Calculated properties

| crystal | system | method | remark | result |
|---|---|---|---|---|
| thermal atomic layer deposition of TiSi2 on the Si-terminated C49-TiSi2(021) surface, indexed with a < c < b, from Ti(CH3CH(CH3)O)4 followed by SiH2Cl2 | doses: 10 Pa for 2 s then 100 Pa for 10 s, with 5 s purges | a mean-field microkinetic model on RPBE//rev-vdW-DF2 (worse than guessing on published processes) | this model missed its lab check; growth from the precursor alone may be false; the model has no sink for the precursor's carbon, so any that stays limits growth; some by-products' volatility is assumed; no growth of TiSi2; that may be false, as this functional puts deposition too far uphill | net growth per cycle (GPC) of Si at 400 °C 0.00 atoms/nm²; net growth per cycle (GPC) of Ti at 400 °C 0.00 atoms/nm² |
| thermal atomic layer deposition of Ti5Si3 on the Si/Ti-terminated Ti5Si3(0001) surface using Ti(N(CH3)2)_4 followed by SiH4 | doses: 10 Pa for 2 s then 100 Pa for 10 s, with 5 s purges | a mean-field microkinetic model on rev-vdW-DF2 (worse than guessing on published processes) | this model missed its lab check; the model has no sink for the precursor's carbon, so any that stays limits growth; no growth of Ti5Si3, with solid SiC favoured; that may be false, as this functional puts deposition too far uphill | net growth per cycle (GPC) of Si at 300 °C 0.00 atoms/nm²; net growth per cycle (GPC) of Ti at 300 °C 0.00 atoms/nm²; net growth per cycle (GPC) of Si at 400 °C 0.00 atoms/nm²; net growth per cycle (GPC) of Ti at 400 °C 0.00 atoms/nm² |